DFT results

[r2SCAN] beta-carborundum, boron on the silicon site complexed with phosphorus on the silicon site, 3C polytype, charge 0, Cs symmetry, atom: the defect's P, with 4 C as neighbours: highest local vibrational mode (LVM) frequency with only this atom allowed to move = 514 cm-1, second-highest vibrational wavenumber from the single-atom partial Hessian (all other atoms frozen) = 513 cm-1, lowest vibrational wavenumber from the single-atom partial Hessian (all other atoms frozen) = 499 cm-1
[HSE06 ΔSCF on r²SCAN+rVV10 geometries] bare zinc-blende ZnS(110), C atom (bonded to 3 H and O) of intact adsorbed MeOH, at a coverage of 0.82/nm² (remark: not checked against measurements): C 1s CLS (reference: C bonded to 3 H and O in gas-phase MeOH) = -0.40 eV
[HSE06-D3(BJ)//r²SCAN+rVV10] amorphous-phase Al2O3, θ(F) = 7.2 nm⁻², ligand transfer F* + Zn(CH3)2 → CH3* + ZnF(CH3), which hands CH3 to a top Al atom (originally bonded to 2 O and 2 F), A = 1.11 nm² per surface cell (remark: r2SCAN+rVV10 missed its lab check on barriers; a more strongly bound state lies off this path; one patch of a glass that a learned potential made; the surface is metastable, as it has a lower form): maximum energy climb along the path through desorption, from any state to a later one = 1.73 eV
[harmonic transition-state theory on rev-vdW-DF2] TiSi2(131) surface step SiCl3I(ad) → SiCl3(ad) + I(ad) (Strukturbericht C54, Si/Ti-terminated, cell edges a < b < c) (remark: this method missed its lab check on barriers; it probably has a faster way to split): log10 of the reverse rate constant in s⁻¹ at 300 °C, per site at unit coverages = -0.2, log10 of the reactive uptake coefficient per gas-surface collision at T = 300 °C = 0.0
[HSE06 + transition-state theory with r²SCAN prefactors] O-vacancy defect in amorphous InGaZnO4, simulation cell of 168 atoms, sample ID 8 (remark: a learned potential made the glass; not checked against measurements; corrected for the glass's own relaxation; a lower path may be missing): log10 of the defect diffusivity in cm²/s, charge +2, 200 °C = -16.6, log10 of the defect diffusivity in cm²/s, charge +2, 300 °C = -14.0, log10 of the defect diffusivity in cm²/s, charge +2, 400 °C = -12.2
[r2SCAN] wurtzite AlN in P63mc, Sc on Al's site next to a vacancy of Al, in its lowest form at each charge (remark: not checked against measurements): trap level E_t − E_v (2-/1-) = 1.94 eV, ∂(ε(-1/-2) − E_VBM)/∂P = 9 meV/GPa, pressure coefficient of E_C − ε(-1/-2) = 34 meV/GPa
[transition-state theory on HSE06-D3(BJ)//r²SCAN+rVV10] hydroxylated monoclinic HfO2(-111), with 2.3 terminal OH and 2.3 bridging OH per nm², reaction O-H* + InCp → O-In* + CpH (first ligand exchange), 1.31 nm² cell (remark: r2SCAN+rVV10 missed its lab check on barriers; other bonds change too): decadic logarithm of the rate of passage over the barrier (s⁻¹ per empty site) starting from gas at 1 Torr and 100 °C = 3.9, decadic logarithm of the rate of passage over the barrier (s⁻¹ per empty site) starting from gas at 1 Torr and 200 °C = 3.5, decadic logarithm of the rate of passage over the barrier (s⁻¹ per empty site) starting from gas at 1 Torr and 300 °C = 3.2, decadic logarithm of the rate of passage over the barrier (s⁻¹ per empty site) starting from gas at 1 Torr and 400 °C = 3.1, lg(k/s⁻¹) for passage over the barrier from the adsorbed state at 100 °C = 4.0, lg(k/s⁻¹) for passage over the barrier from the adsorbed state at 200 °C = 6.0
[optB88-vdW//rev-vdW-DF2] SiCl4 adsorbed on the silicon-terminated (112) face of tetragonal MoSi2 already carrying 16.9 silicon adatoms per square nanometer, lateral cell area: 1.24 nm² (remark: the same calculation in rev-vdW-DF2 missed its lab check on clean surfaces; the surface itself rearranges; the layer rearranges into a lower form than its reference; the layer has a lower arrangement that the search missed): surface binding energy of the adsorbate, E_b (negative if bound) = -0.58 eV, coverage-induced change in adsorption energy from the clean surface (positive if weaker) = -0.07 eV
[harmonic transition-state theory on rev-vdW-DF2] SiF3I(ads) → SiF2I(ads) + F(ads) on NiSi(010) (Ni/Si termination, b < a < c) (remark: this method missed its lab check on barriers; the path may rise further; only an estimate, as no saddle converged): log10 of the forward rate coefficient in s⁻¹ at 200 °C = 9.0, log10 of the forward rate coefficient in s⁻¹ at 300 °C = 9.6, log10 of the forward rate coefficient in s⁻¹ at 400 °C = 9.9, log10 of the reverse rate constant in s⁻¹ at 300 °C, per site at unit coverages = 0.9, log10 of the reactive uptake coefficient per gas-surface collision at T = 300 °C = -3.4
[RPBE on r²SCAN geometries] Ni2Al3 in P-3m1, trigonal, solute Ge atoms, chemical potentials bounded by the elemental phases or spontaneous vacancy formation, competing compounds not considered (remark: the same calculation in r2SCAN missed its lab check; this route is in doubt): equilibrium activation energy for diffusion by the Ni vacancy mechanism, relative to its most stable site (Ni-rich limit) = 6.75 eV, equilibrium activation energy Q for diffusion via Al vacancies in the Ni-rich limit, measured from its lowest-energy site = 2.40 eV, equilibrium activation energy Q for diffusion via Ni vacancies in the Al-rich limit, measured from its lowest-energy site = 2.78 eV, equilibrium activation energy for diffusion by the Al vacancy mechanism, relative to its most stable site (Al-rich limit) = 3.39 eV
[r2SCAN] near-interfacial V_O in an amorphous ZrO2/SiO2 bilayer, both layers amorphous, d = 2.0 Å into a-ZrO2 from interface 2, 3 Zr nearest neighbors, E_F − E_V(a-ZrO2) = 0, O2-molecule chemical potential (remark: one site in one model; not checked against measurements): formation energy of the defect with charge q = 0 = 5.97 eV
[r2SCAN] amorphous indium zinc oxide with an atomic In:Zn ratio of 1:2, Zn atom (bonded to 5 O; 3.65 Å from the defect) at interstitial H (charge -1; as H on metal; nearest metals Zn at 1.8 Å, In at 1.9 Å, In at 2.3 Å, Zn at 2.8 Å and Zn at 3.2 Å) (remark: such values missed their lab check; a learned potential made the glass; usually not the lowest form at this charge; includes a lasting rearrangement of the glass): C_Q(⁶⁷Zn) = 16.6 MHz, η_Q = 0.83
[PBEsol on HSE06 geometries] beta-trisilicon tetranitride, magnesium on the silicon site complexed with silicon on the nitrogen site, charge -2, spin 1/2, on the N site with 3 Si at a mean 1.74 Å, about Cs symmetry, nucleus: Si with 4 N at 1.75 to 1.76 Å, 2.83 Å from the atom with the most spin (remark: the isotropic part lacks core polarization): isotropic hyperfine constant a(²⁹Si) = 5.66 MHz, axial component b of the ²⁹Si hyperfine tensor (A∥ = a + 2b) = -1.54 MHz
[r²SCAN+rVV10] α-cristobalite SiO2(101) with 4.9 single silanols per nm², band of the torsion of OH bonded to Hf (one mode per cell) at the reacting site after the step O-HfI3* + H2O → O-HfI2(OH)* + HI (earlier: HfI4 binds at O-H and loses I as HI), 1.6 nm² cell (remark: such values missed their lab check in r2SCAN+rVV10; the product may have lower forms; less sure, as it couples to atoms that were held): harmonic vibrational wavenumber ν̃ = 369 cm-1
[HSE06 (relaxed in HSE06)] amorphous indium aluminum zinc oxide (In:Al:Zn = 3:1:2 in atomic ratio) with interstitial hydrogen, averaged across sites, E_F at the CBM, relative to half the H2 energy (remark: a learned potential made the glass; not checked against measurements): formation energy at charge +1 = -0.68 eV, formation energy E_f of the -1 charge state (-1 state restricted to the hydride) = 1.06 eV
[RPBE on r²SCAN geometries] magnesia (MgO) in Fm-3m, cubic, O recoil, 184-atom simulation box at 0 K, one trajectory at recoil energy 81 eV, 6 bonded Mg neighbours, knock-on along [0.63 1 -0.58] at 40° to the direction towards one of them, Mg atom 3.5 Å forward along the recoil axis and 0.9 Å off it (remark: not checked against measurements): maximum potential energy along the trajectory relative to the perfect crystal = 53.65 eV